Calculated properties

Q: What does hybrid DFT (HSE06) give for orthorhombic AlAs₂GaIn₄P₄ (C222) (remark: doubtful: it includes the strain energy of another functional's geometry)?
A: The energy of mixing ΔE_mix (reference states: In₂GaP₂As and In₂AlP₂As, both in space group I4̄m2) is 0.474 meV/atom.